crystal; space group; system; theory; remark; core-level O 1s binding-energy shift (relative to the same site in the perfect crystal) [eV]; core-level O 1s binding-energy shift (relative to the mean over O's sites in the perfect crystal) [eV]; initial-state part of the O 1s shift (relative to the same site in the perfect crystal) [eV]; final-state (screening) part of the O 1s shift (relative to the same site in the perfect crystal) [eV]
monoclinic HfO2; P21/c; La on Hf's site next to Si on Hf's site, charge -1, atom: O with 1 Si at 1.67 Å, 1 Hf at 2.13 Å and 1 La at 2.38 Å, 1.7 Å from the defect; r2SCAN ΔSCF; such values missed their lab check; 0.48; 0.23; 0.19; 0.29